Calculated properties

r²SCAN+rVV10 gives Na3ErCl6 (P21/c) a vib. free energy (50 K) of 26 meV per atom, a vib. free energy (100 K) of 21 meV per atom, a vib. free energy (200 K) of -3 meV per atom, a vib. free energy (298 K) of -37 meV per atom, a vib. free energy (600 K) of -186 meV per atom and a vib. free energy (1000 K) of -443 meV per atom.

r2SCAN gives NaTbP2S6 (P-1) a vib. free energy (50 K) of 46 meV per atom, a vib. free energy (100 K) of 43 meV per atom, a vib. free energy (200 K) of 27 meV per atom, a vib. free energy (298 K) of 1 meV per atom, a vib. free energy (600 K) of -116 meV per atom and a vib. free energy (1000 K) of -329 meV per atom.

r²SCAN+U predicts that ScV2O6 (Cm) has a vib. free energy (50 K) of 73 meV per atom, a vib. free energy (100 K) of 72 meV per atom, a vib. free energy (200 K) of 64 meV per atom, a vib. free energy (298 K) of 49 meV per atom, a vib. free energy (600 K) of -32 meV per atom and a vib. free energy (1000 K) of -194 meV per atom.

r2SCAN gives YbGa2 (P6_3/mmc) a vib. free energy (50 K) of 23 meV per atom, a vib. free energy (100 K) of 17 meV per atom, a vib. free energy (200 K) of -7 meV per atom, a vib. free energy (298 K) of -43 meV per atom, a vib. free energy (600 K) of -197 meV per atom and a vib. free energy (1000 K) of -461 meV per atom.

r²SCAN+U predicts that Mg2MnNb2O8 (C2/c) has a vib. free energy (50 K) of 70 meV per atom, a vib. free energy (100 K) of 69 meV per atom, a vib. free energy (200 K) of 62 meV per atom, a vib. free energy (298 K) of 47 meV per atom, a vib. free energy (600 K) of -33 meV per atom and a vib. free energy (1000 K) of -194 meV per atom.

r²SCAN+U predicts that Ca6MnO8 (Fm-3m) has a vib. free energy (50 K) of 60 meV per atom, a vib. free energy (100 K) of 60 meV per atom, a vib. free energy (200 K) of 52 meV per atom, a vib. free energy (298 K) of 37 meV per atom, a vib. free energy (600 K) of -47 meV per atom and a vib. free energy (1000 K) of -214 meV per atom.

r2SCAN predicts that K2Ca3Si3O10 (C2/c) has a vib. free energy (50 K) of 76 meV per atom, a vib. free energy (100 K) of 74 meV per atom, a vib. free energy (200 K) of 65 meV per atom, a vib. free energy (298 K) of 49 meV per atom, a vib. free energy (600 K) of -36 meV per atom and a vib. free energy (1000 K) of -202 meV per atom.

r²SCAN+rVV10 gives SnSiS3 (P2_1/c) a vib. free energy (50 K) of 44 meV per atom, a vib. free energy (100 K) of 40 meV per atom, a vib. free energy (200 K) of 23 meV per atom, a vib. free energy (298 K) of -3 meV per atom, a vib. free energy (600 K) of -125 meV per atom and a vib. free energy (1000 K) of -343 meV per atom.

r2SCAN predicts that zinc silicate (I-42m) has a vib. free energy (50 K) of 79 meV per atom, a vib. free energy (100 K) of 78 meV per atom, a vib. free energy (200 K) of 69 meV per atom, a vib. free energy (298 K) of 53 meV per atom, a vib. free energy (600 K) of -28 meV per atom and a vib. free energy (1000 K) of -188 meV per atom.

r2SCAN gives Ca2Si5N8 (Cc) a vib. free energy (50 K) of 101 meV per atom, a vib. free energy (100 K) of 100 meV per atom, a vib. free energy (200 K) of 95 meV per atom, a vib. free energy (298 K) of 85 meV per atom, a vib. free energy (600 K) of 25 meV per atom and a vib. free energy (1000 K) of -105 meV per atom.

r²SCAN+rVV10 gives silicon ditelluride (Ibam) a vib. free energy (50 K) of 30 meV per atom, a vib. free energy (100 K) of 22 meV per atom, a vib. free energy (200 K) of -5 meV per atom, a vib. free energy (298 K) of -42 meV per atom, a vib. free energy (600 K) of -198 meV per atom and a vib. free energy (1000 K) of -463 meV per atom.

r2SCAN gives Na3Ca2BiO6 (Fddd) a vib. free energy (50 K) of 54 meV per atom, a vib. free energy (100 K) of 52 meV per atom, a vib. free energy (200 K) of 42 meV per atom, a vib. free energy (298 K) of 24 meV per atom, a vib. free energy (600 K) of -71 meV per atom and a vib. free energy (1000 K) of -255 meV per atom.

r2SCAN gives 6H-CaAlSi (P63/mmc) a vib. free energy (50 K) of 41 meV per atom, a vib. free energy (100 K) of 38 meV per atom, a vib. free energy (200 K) of 23 meV per atom, a vib. free energy (298 K) of -2 meV per atom, a vib. free energy (600 K) of -119 meV per atom and a vib. free energy (1000 K) of -332 meV per atom.

r²SCAN+rVV10 predicts that MgSb2Se4 (C2/m) has a vib. free energy (50 K) of 24 meV per atom, a vib. free energy (100 K) of 18 meV per atom, a vib. free energy (200 K) of -7 meV per atom, a vib. free energy (298 K) of -43 meV per atom, a vib. free energy (600 K) of -198 meV per atom and a vib. free energy (1000 K) of -463 meV per atom.

r²SCAN+rVV10 gives antarcticite (CaCl2·6H2O) a vib. free energy (50 K) of 200 meV per atom, a vib. free energy (100 K) of 198 meV per atom, a vib. free energy (200 K) of 191 meV per atom, a vib. free energy (298 K) of 178 meV per atom, a vib. free energy (600 K) of 111 meV per atom and a vib. free energy (1000 K) of -19 meV per atom.

r2SCAN predicts that PtIn6Si2O9 (Fm-3m) has a vib. free energy (50 K) of 63 meV per atom, a vib. free energy (100 K) of 60 meV per atom, a vib. free energy (200 K) of 48 meV per atom, a vib. free energy (298 K) of 28 meV per atom, a vib. free energy (600 K) of -70 meV per atom and a vib. free energy (1000 K) of -255 meV per atom.

r2SCAN predicts that silver zinc phosphate (P2_1/c) has a vib. free energy (50 K) of 77 meV per atom, a vib. free energy (100 K) of 74 meV per atom, a vib. free energy (200 K) of 60 meV per atom, a vib. free energy (298 K) of 40 meV per atom, a vib. free energy (600 K) of -56 meV per atom and a vib. free energy (1000 K) of -236 meV per atom.

r2SCAN gives BaZrSi3O9 (P-6c2) a vib. free energy (50 K) of 87 meV per atom, a vib. free energy (100 K) of 86 meV per atom, a vib. free energy (200 K) of 77 meV per atom, a vib. free energy (298 K) of 62 meV per atom, a vib. free energy (600 K) of -15 meV per atom and a vib. free energy (1000 K) of -169 meV per atom.

r2SCAN predicts that MgZr4N5 (I4/m) has a vib. free energy (50 K) of 66 meV per atom, a vib. free energy (100 K) of 65 meV per atom, a vib. free energy (200 K) of 58 meV per atom, a vib. free energy (298 K) of 43 meV per atom, a vib. free energy (600 K) of -37 meV per atom and a vib. free energy (1000 K) of -200 meV per atom.

r²SCAN+rVV10 predicts that 2H-chromium diselenide has a vib. free energy (50 K) of 35 meV per atom, a vib. free energy (100 K) of 31 meV per atom, a vib. free energy (200 K) of 15 meV per atom, a vib. free energy (298 K) of -13 meV per atom, a vib. free energy (600 K) of -139 meV per atom and a vib. free energy (1000 K) of -365 meV per atom.

r2SCAN gives LaGa3(BO3)4 (R32) a vib. free energy (50 K) of 99 meV per atom, a vib. free energy (100 K) of 98 meV per atom, a vib. free energy (200 K) of 92 meV per atom, a vib. free energy (298 K) of 79 meV per atom, a vib. free energy (600 K) of 11 meV per atom and a vib. free energy (1000 K) of -129 meV per atom.

r²SCAN+U+rVV10 predicts that MoI3 (P63/mcm) has a vib. free energy (50 K) of 18 meV per atom, a vib. free energy (100 K) of 9 meV per atom, a vib. free energy (200 K) of -22 meV per atom, a vib. free energy (298 K) of -65 meV per atom, a vib. free energy (600 K) of -242 meV per atom and a vib. free energy (1000 K) of -535 meV per atom.

r²SCAN+rVV10 gives iron(II) telluride (Cmme) a vib. free energy (50 K) of 26 meV per atom, a vib. free energy (100 K) of 21 meV per atom, a vib. free energy (200 K) of -3 meV per atom, a vib. free energy (298 K) of -37 meV per atom, a vib. free energy (600 K) of -186 meV per atom and a vib. free energy (1000 K) of -442 meV per atom.

r²SCAN+U predicts that NiTa2O6 (P42/mnm) has a vib. free energy (50 K) of 68 meV per atom, a vib. free energy (100 K) of 66 meV per atom, a vib. free energy (200 K) of 57 meV per atom, a vib. free energy (298 K) of 41 meV per atom, a vib. free energy (600 K) of -45 meV per atom and a vib. free energy (1000 K) of -215 meV per atom.

r²SCAN+rVV10 gives Ag2In2TeS3 (C2) a vib. free energy (50 K) of 27 meV per atom, a vib. free energy (100 K) of 20 meV per atom, a vib. free energy (200 K) of -6 meV per atom, a vib. free energy (298 K) of -43 meV per atom, a vib. free energy (600 K) of -199 meV per atom and a vib. free energy (1000 K) of -466 meV per atom.

r²SCAN+U gives MnO(SeO4) (C2/c) a vib. free energy (50 K) of 79 meV per atom, a vib. free energy (100 K) of 77 meV per atom, a vib. free energy (200 K) of 70 meV per atom, a vib. free energy (298 K) of 56 meV per atom, a vib. free energy (600 K) of -19 meV per atom and a vib. free energy (1000 K) of -174 meV per atom.

r2SCAN predicts that BaAlF6 (R-3m) has a vib. free energy (50 K) of 46 meV per atom, a vib. free energy (100 K) of 43 meV per atom, a vib. free energy (200 K) of 28 meV per atom, a vib. free energy (298 K) of 4 meV per atom, a vib. free energy (600 K) of -111 meV per atom and a vib. free energy (1000 K) of -320 meV per atom.

r2SCAN gives cubic Laves phase EuPt2 a vib. free energy (50 K) of 18 meV per atom, a vib. free energy (100 K) of 11 meV per atom, a vib. free energy (200 K) of -17 meV per atom, a vib. free energy (298 K) of -58 meV per atom, a vib. free energy (600 K) of -226 meV per atom and a vib. free energy (1000 K) of -509 meV per atom.

r2SCAN gives Mg6GaO8 (Fm-3m) a vib. free energy (50 K) of 69 meV per atom, a vib. free energy (100 K) of 69 meV per atom, a vib. free energy (200 K) of 64 meV per atom, a vib. free energy (298 K) of 52 meV per atom, a vib. free energy (600 K) of -21 meV per atom and a vib. free energy (1000 K) of -173 meV per atom.

r2SCAN gives cesium tetraperoxotantalate (I-42m) a vib. free energy (50 K) of 55 meV per atom, a vib. free energy (100 K) of 50 meV per atom, a vib. free energy (200 K) of 31 meV per atom, a vib. free energy (298 K) of 4 meV per atom, a vib. free energy (600 K) of -117 meV per atom and a vib. free energy (1000 K) of -334 meV per atom.

r2SCAN predicts that zinc chromate (Cmcm) has a vib. free energy (50 K) of 75 meV per atom, a vib. free energy (100 K) of 73 meV per atom, a vib. free energy (200 K) of 64 meV per atom, a vib. free energy (298 K) of 48 meV per atom, a vib. free energy (600 K) of -37 meV per atom and a vib. free energy (1000 K) of -204 meV per atom.

r²SCAN+rVV10 predicts that Ag2MnAlTe4 (I-4) has a vib. free energy (50 K) of 22 meV per atom, a vib. free energy (100 K) of 14 meV per atom, a vib. free energy (200 K) of -16 meV per atom, a vib. free energy (298 K) of -56 meV per atom, a vib. free energy (600 K) of -224 meV per atom and a vib. free energy (1000 K) of -506 meV per atom.